DFT results

[PBEsol] LiO2Cl (C2/c): lowest optical phonon frequency at Γ (imaginary shown as negative) = 98.11 cm-1, direction-averaged optical dielectric constant = 3.285, static refractive index n(0) averaged over directions = 1.812
[r2SCAN] Al4InN2P3 (R3m), +3% biaxial strain parallel to (10-10), zero out-of-plane strain: lowest optical phonon frequency at Γ (imaginary shown as negative) = 61.01 cm-1
[PBEsol] VZrC (Cmmm): lowest optical phonon frequency at Γ (imaginary shown as negative) = -72.64 cm-1
[PBEsol] BiSb3O8 (C2), +3% (001) biaxial strain: lowest optical phonon frequency at Γ (imaginary shown as negative) = 48.39 cm-1, direction-averaged optical dielectric constant = 5.654, static refractive index n(0) averaged over directions = 2.378
[PBEsol] ScBa2O3F (P4/nmm), -2.4% strain along [001], no Poisson relaxation: lowest optical phonon frequency at Γ (imaginary shown as negative) = 43.33 cm-1
[GAM] InGa3AlSb5 (R3m): lowest optical phonon frequency at Γ (imaginary shown as negative) = 29.98 cm-1
[HSE12s] AgBO2 (C2/m): lowest optical phonon frequency at Γ (imaginary shown as negative) = 67.05 cm-1
[r2SCAN] Sc4S (R-3m), at 1 GPa: lowest optical phonon frequency at Γ (imaginary shown as negative) = 83.59 cm-1